Simulation summary

[r²SCAN+rVV10] tetragonal Ag2WS4 (silver tetrathiotungstate) in #121: net magnetic moment μ = 0.00 μB per atom